Calculated properties

When a C atom (in C2H6Al; bonded to 3 H and Al; one of 2 alike) of the adsorbed product of the step S-H* + AlMe3 → S-AlMe2* + CH4 on zinc-blende ZnS(110) at one H₂S per top Zn, of which 1/3 have split into SH and H (adsorbate coverage of 0.82 per nm²) is calculated with HSE06 ΔSCF on r2SCAN+rVV10 geometries (remark: its lab check passed, but had no case like this; the surface is metastable, as it has a lower form; the product may have lower forms), the binding energy Eb of the carbon 1s level with respect to the vacuum level of the surface without adsorbates (calibrated to one measured line) is 288.11 eV.
We ran PBEsol ΔSCF on r2SCAN+rVV10 geometries on a C atom (in a molecule with no bond to the surface; bonded to 3 C and Ru; one of 2 alike) of intact adsorbed tricarbonyl(2,3-dimethylbutadiene)ruthenium on surface-hydroxylated (0001) α-Al₂O₃ (areal density of bridging OH = 15.3 nm⁻²) (adsorbate coverage of 0.73 per nm²) (remark: its lab check passed, but had no case like this) and found that its binding energy Eb of the carbon 1s level with respect to the vacuum level of the surface without adsorbates (calibrated to one measured line) is 289.78 eV.
We ran PBEsol ΔSCF on r2SCAN+rVV10 geometries on a C atom (in C7H9; bonded to H and 2 C, and to Ir of the surface; one of 2 alike) of the adsorbed product of the step Ru(EtCp)2 → Ru(EtCp)* + EtCp* on Ir(111)-(2×2)-O (θ = 1/4, fcc sites) (adsorbate coverage of 0.98 per nm²) (remark: its lab check passed, but had no case like this; the product may have lower forms) and found that its binding energy of the C 1s photoemission line (zero at the Fermi level, calibrated using one measured line) is 283.82 eV.
When a C atom (bonded to 3 H and Si) of intact adsorbed SiMeCl3 on a-HfO₂ (6.7 OH/nm²) (adsorbate coverage of 0.84 per nm²) is calculated with r2SCAN ΔSCF on r2SCAN+rVV10 geometries (remark: its lab check passed, but had no case like this; one small patch, and a learned potential made the glass; at best metastable, as a reacted form is lower; a bond of the surface opens), the binding energy Eb of the carbon 1s level with respect to the vacuum level of the surface without adsorbates (calibrated to one measured line) is 289.05 eV.
When a C atom (bonded to 2 H, C and Si) of intact adsorbed (3-aminopropyl)triethoxysilane on bare (111)-oriented copper surface (adsorbate coverage of 0.67 per nm²) is calculated with PBEsol ΔSCF on r2SCAN+rVV10 geometries (remark: its lab check passed, but had no case like this), the binding energy of the C 1s photoemission line (zero at the Fermi level, calibrated using one measured line) is 284.37 eV.
We ran HSE06 ΔSCF on r2SCAN+rVV10 geometries on a C atom (bonded to 3 H and N; one of 8 alike) of intact adsorbed Hf(NMe2)4 on (1̄11)-oriented monoclinic ZrO₂ after surface hydroxylation (4.5 × 10¹⁴ OH/cm² in bridging sites) (adsorbate coverage of 0.75 per nm²) (remark: its lab check passed, but had no case like this; a bond of the surface opens) and found that its binding energy Eb of the carbon 1s level with respect to the vacuum level of the surface without adsorbates (calibrated to one measured line) is 289.87 eV.
We ran PBEsol ΔSCF on r2SCAN+rVV10 geometries on a C atom (in C2H5; bonded to 3 H and C) of reacted AlEt3 (split into C4H10Al (on Cu and O) and C2H5O (with O from the slab, with no bond to the surface)) on clean Cu₂O(111) surface (adsorbate coverage of 0.81 per nm²) (remark: its lab check passed, but had no case like this; another termination may be more stable; the surface is metastable, as it has a lower form; other products may be lower) and found that its binding energy Eb of the carbon 1s level with respect to the vacuum level of the surface without adsorbates (calibrated to one measured line) is 289.95 eV.
When a C atom (bonded to 3 H and N) of intact adsorbed HNEtMe on bare (111)-oriented rhodium surface (adsorbate coverage of 1.01 per nm²) is calculated with PBEsol ΔSCF on r2SCAN+rVV10 geometries (remark: its lab check passed, but had no case like this), the binding energy of the C 1s photoemission line (zero at the Fermi level, calibrated using one measured line) is 285.41 eV.